Simulation summary

With r²SCAN, we obtain for an O vacancy holding one H in amorphous InGaZnO4 of low density (4.75 g/cm³) (charge +1, with H bonded to Zn at 1.74 Å, In at 1.77 Å, and 2.77 Å from the nearest O) (remark: a learned potential made the glass; this method's wavenumbers just missed their lab check) a highest harmonic vibrational frequency of H of 1710 1/cm and a q$_{Bader}$(H) of -0.37 e.
With r²SCAN, we obtain for V_OH defect (one H inside an O vacancy) in a-In-Ga-Zn-O with In:Ga:Zn = 5:1:6 (charge +1, with H bonded to Ga at 1.65 Å, In at 1.89 Å, and 2.75 Å from the nearest O) (remark: a learned potential made the glass; this method's wavenumbers just missed their lab check) a highest harmonic vibrational frequency of H of 1667 1/cm and a q$_{Bader}$(H) of -0.43 e.
With r²SCAN, we obtain for an H at an O vacancy site in amorphous In Ga oxide with In and Ga in the atomic ratio 1:5 (charge -1, with H bonded to Ga at 1.72 Å, In at 1.96 Å, and 2.59 Å from the nearest O) (remark: a learned potential made the glass; this method's wavenumbers just missed their lab check) a highest harmonic vibrational frequency of H of 1446 1/cm and a q$_{Bader}$(H) of -0.46 e.
With r²SCAN, we obtain for hydrogen interstitial defect in amorphous In-Ga-Zn oxide of metal composition In:Ga:Zn = 2:2:1 (charge -1, with H bonded to Ga at 1.57 Å, and 2.74 Å from the nearest O) (remark: a learned potential made the glass; this method's wavenumbers just missed their lab check) a highest harmonic vibrational frequency of H of 1841 1/cm and a q$_{Bader}$(H) of -0.42 e.